DFT results

Compound & System & Method & Net spin population on the first reactant's atoms \\
\hline
intermediate in the gas-phase ligand metathesis CoCl2 + SiH2Cl2 → CoHCl + SiHCl3 & quartet, with both the old and the new bonds, off the path & ωB97X-D3(BJ) & 2.85 \\